| Crystal | Case | Method | Remark | Result |
|---|---|---|---|---|
| freestanding (101)-oriented ZrO2 thin film 6 cation layers thick, cut from the ferroelectric orthorhombic Pca2_1 phase | uncapped clean surfaces, c-axis polar | r²SCAN+rVV10 | not checked against measurements; it may have no barrier to the lower form; only metastable | interplanar spacing of cation planes 1 and 2, indexed from the surface the polarization points toward 1.381 Å; interplanar spacing of cation planes 2 and 3, indexed from the surface the polarization points toward 2.046 Å; interplanar spacing of cation planes 3 and 4, indexed from the surface the polarization points toward 1.761 Å; interplanar spacing of cation planes 4 and 5, indexed from the surface the polarization points toward 1.948 Å; interplanar spacing of cation planes 5 and 6, indexed from the surface the polarization points toward 1.614 Å |
| unsupported (110) nanosheet comprising 6 cationic layers of t-HfO2 (P42/nmc) | indices referred to a 3.6 × 3.6 × 5.2 Å cell, in-plane lattice parameters optimized, as-cut areas used, clean surfaces, symmetry-constrained | r²SCAN+rVV10 | not checked against measurements; keeps its phase only while its symmetry is held | out-of-plane distance between metal-ion layers 1 and 2, numbered from each free surface and averaged over the two 2.605 Å; out-of-plane distance between metal-ion layers 2 and 3, numbered from each free surface and averaged over the two 2.566 Å; out-of-plane distance between metal-ion layers 3 and 4, numbered from each free surface and averaged over the two 2.550 Å |